Computed values

Within r2SCAN+rVV10 on rescaled rev-vdW-DF2 geometries, atomic Cl on the Si/Ti-terminated C54-TiSi2(131) surface (a < b < c setting, Cl coverage 1.4 nm⁻², lowest-energy site) (remark: the same calculation in rev-vdW-DF2 missed its lab check on pure metals) is found to have a binding energy of Cl with respect to gaseous HCl less half a H2 molecule, negative if exothermic of -2.08 eV.
one NH3 molecule on an unsupported monolayer of h-BN perforated by an 16-atom pore with the four-ring pyrene geometry and 10 singly H-capped rim atoms (side-asymmetric relaxed defect, upper side defined by convention) was studied in RPBE-D3(0) on r2SCAN+rVV10 geometries (remark: r2SCAN+rVV10 missed its lab check on the few such cases measured), where its adsorption energy (in its physisorption well on the way out below, negative if bound) equals -0.340 eV and its adsorption energy (in its physisorption well on the upper side on the way in, negative if bound) equals -0.370 eV.